{"formula": "NaWF6", "sg": "Immm, no. 71", "xc": "r²SCAN+U", "density [g/cm³]": 3.68, "energy above competing phases [meV/atom]": -30}
{"formula": "Au2V2F15", "sg": "P-1, no. 2", "xc": "r²SCAN+U", "density [g/cm³]": 4.36, "energy above competing phases [meV/atom]": 23}
{"formula": "Y2Pt2Sn", "sg": "P4/mbm, no. 127", "xc": "r²SCAN", "density [g/cm³]": 10.39, "energy above competing phases [meV/atom]": 36, "cohesive energy [eV/atom]": 5.78, "states at Fermi level [per eV per atom]": 0.44}
{"formula": "KSbSe2", "sg": "C2/c, no. 15", "xc": "r²SCAN", "density [g/cm³]": 3.95, "energy above competing phases [meV/atom]": -22, "cohesive energy [eV/atom]": 2.94}
{"formula": "La3Pt2Sn3", "sg": "P-62m", "xc": "r²SCAN", "density [g/cm³]": 9.10, "energy above competing phases [meV/atom]": 74, "cohesive energy [eV/atom]": 5.14, "states at Fermi level [per eV per atom]": 0.50}
{"formula": "cesium peroxide", "sg": "Immm, no. 71", "measured": "density 4.74 g/cm³ (powder, X-ray density)", "xc": "r²SCAN+rVV10", "density [g/cm³]": 4.86, "energy above competing phases [meV/atom]": -88, "cohesive energy [eV/atom]": 3.04}
{"formula": "CoZnAl2", "sg": "P21/c", "case": "no spin", "xc": "r²SCAN", "density [g/cm³]": 4.91, "cohesive energy [eV/atom]": 3.55, "states at Fermi level [per eV per atom]": 0.156}
{"formula": "Cs2TiS4", "sg": "Cmcm, no. 63", "xc": "r²SCAN+rVV10", "density [g/cm³]": 3.65, "energy above competing phases [meV/atom]": 62, "cohesive energy [eV/atom]": 4.06}